Computed values

At the PET-MAD-S 1.6 (machine-learned potential) level, monoclinic Pb₆S₅ (110) in C2/m, No. 12 (film thickness 5.9 Å) shows a surface energy of 0.29 J m-2.

According to DFT-PBEsol, a slab cut parallel to the (100) plane of IrRu₃Hf₄ (thickness ≈ 11 Å, indexed as {110} in the underlying cubic cell) has an electron work function of 4.46 eV.

According to DFT-r2SCAN, a neutral Li-on-Nb antisite (site 3 of 3) in LiNb4O6 in Pmmm (33-atom cell) (remark: doubtful: the average over energy may be far from the value at the Fermi level itself, and can even change the other way) has a density of states within about 0.4 eV of the Fermi energy of 0.184 states/eV per atom.

At the HSEsol level, Ca2Pd3Pt3Al4 in Cmmm (remark: doubtful) shows a density of states within about 0.4 eV of the Fermi energy of 0.200 states/eV per atom.